Q: What does r2SCAN+SOC give for holes in actinium oxide Ac2O3 (P-3m1)?
A: The thermopower S with 1e+18 carriers/cm³ at 300 K is 742 μV K⁻¹, the thermopower S with 1e+19 carriers/cm³ at 300 K is 544 μV K⁻¹, the thermopower S with 1e+20 carriers/cm³ at 300 K is 347 μV K⁻¹ and the thermopower S with 1e+21 carriers/cm³ at 300 K is 159 μV K⁻¹.

Task: estimate the r2SCAN+SOC result for holes in MgZnSeS (R3m).
Answer: thermopower S with 1e+18 carriers/cm³ at 300 K 478 μV K⁻¹, thermopower S with 1e+19 carriers/cm³ at 300 K 285 μV K⁻¹, thermopower S with 1e+20 carriers/cm³ at 300 K 126 μV K⁻¹ and thermopower S with 1e+21 carriers/cm³ at 300 K 49 μV K⁻¹

Q: What does r2SCAN+SOC give for electrons in cesium zirconium selenide Cs2ZrSe3 (Cmcm)?
A: The thermopower S with 1e+18 carriers/cm³ at 300 K is -571 μV K⁻¹, the thermopower S with 1e+19 carriers/cm³ at 300 K is -375 μV K⁻¹, the thermopower S with 1e+20 carriers/cm³ at 300 K is -195 μV K⁻¹ and the thermopower S with 1e+21 carriers/cm³ at 300 K is -23 μV K⁻¹.

Q: What does r2SCAN+SOC give for electrons in KNaSO4 (P-3m1)?
A: The thermopower S with 1e+18 carriers/cm³ at 300 K is -413 μV K⁻¹, the thermopower S with 1e+19 carriers/cm³ at 300 K is -222 μV K⁻¹ and the thermopower S with 1e+20 carriers/cm³ at 300 K is -73 μV K⁻¹.

Task: estimate the r2SCAN+SOC result for holes in calcium rhodium oxide CaRh2O4 (Pnma) (remark: The undoped crystal's own electrons and holes change the coefficient by 10 μV/K or more up to 10¹⁹ per cm³ at 900 K, and the second set's often at heavier doping and lower temperature too. Those values, of which some even have their sign reversed, hang on the gap, and on giving electrons and holes the same relaxation time. r2SCAN usually makes a gap too narrow. HSE06 gives these bands a gap of 2.76 eV; The holes are so heavy that they may hop rather than move in bands, which the calculation assumes).
Answer: thermopower S with 1e+18 carriers/cm³ at 300 K 757 μV K⁻¹, thermopower S with 1e+19 carriers/cm³ at 300 K 558 μV K⁻¹, thermopower S with 1e+20 carriers/cm³ at 300 K 361 μV K⁻¹ and thermopower S with 1e+21 carriers/cm³ at 300 K 177 μV K⁻¹

Task: estimate the r2SCAN+SOC result for holes in zinc indium aluminum fluoride ZnInAlF6 (Imma) (remark: The holes are so heavy that they may hop rather than move in bands, which the calculation assumes).
Answer: thermopower S with 1e+18 carriers/cm³ at 300 K 774 μV K⁻¹, thermopower S with 1e+19 carriers/cm³ at 300 K 575 μV K⁻¹, thermopower S with 1e+20 carriers/cm³ at 300 K 377 μV K⁻¹ and thermopower S with 1e+21 carriers/cm³ at 300 K 175 μV K⁻¹

Task: estimate the r2SCAN+SOC result for holes in Li4SrN2 (I41/amd) (remark: The undoped crystal's own electrons and holes change the coefficient by 10 μV/K or more up to 10¹⁸ per cm³ at 900 K, and the second set's often at heavier doping and lower temperature too. Those values hang on the gap, and on giving electrons and holes the same relaxation time. r2SCAN usually makes a gap too narrow. HSE06 gives these bands a gap of 1.83 eV).
Answer: thermopower S with 1e+18 carriers/cm³ at 300 K 699 μV K⁻¹, thermopower S with 1e+19 carriers/cm³ at 300 K 501 μV K⁻¹, thermopower S with 1e+20 carriers/cm³ at 300 K 303 μV K⁻¹ and thermopower S with 1e+21 carriers/cm³ at 300 K 113 μV K⁻¹

Task: estimate the HSE06+SOC result for holes in skutterudite IrP3 (Im-3).
Answer: thermopower S with 1e+18 carriers/cm³ at 300 K 266 μV K⁻¹, thermopower S with 1e+19 carriers/cm³ at 300 K 102 μV K⁻¹ and thermopower S with 1e+20 carriers/cm³ at 300 K 27 μV K⁻¹

Task: estimate the HSE06+SOC result for holes in copper indium titanium sulfide CuInTiS4 (Imma).
Answer: thermopower S with 1e+18 carriers/cm³ at 300 K 443 μV K⁻¹, thermopower S with 1e+19 carriers/cm³ at 300 K 252 μV K⁻¹, thermopower S with 1e+20 carriers/cm³ at 300 K 121 μV K⁻¹ and thermopower S with 1e+21 carriers/cm³ at 300 K 78 μV K⁻¹

Q: What does HSE06+SOC give for electrons in calcium aluminum silicide Ca3Al2Si2 (Immm)?
A: The thermopower S with 1e+18 carriers/cm³ at 300 K is 0 μV K⁻¹, the thermopower S with 1e+19 carriers/cm³ at 300 K is 0 μV K⁻¹, the thermopower S with 1e+20 carriers/cm³ at 300 K is 0 μV K⁻¹ and the thermopower S with 1e+21 carriers/cm³ at 300 K is 2 μV K⁻¹.

Q: What does HSE06+SOC give for holes in HgCdTe2 (R3m)?
A: The thermopower S with 1e+18 carriers/cm³ at 300 K is 440 μV K⁻¹, the thermopower S with 1e+19 carriers/cm³ at 300 K is 248 μV K⁻¹, the thermopower S with 1e+20 carriers/cm³ at 300 K is 92 μV K⁻¹ and the thermopower S with 1e+21 carriers/cm³ at 300 K is 25 μV K⁻¹.

Task: estimate the r2SCAN+SOC result for holes in strontium bismuth indium oxide Sr2BiInO6 (P2_1/c).
Answer: thermopower S with 1e+18 carriers/cm³ at 300 K 696 μV K⁻¹, thermopower S with 1e+19 carriers/cm³ at 300 K 498 μV K⁻¹, thermopower S with 1e+20 carriers/cm³ at 300 K 304 μV K⁻¹ and thermopower S with 1e+21 carriers/cm³ at 300 K 140 μV K⁻¹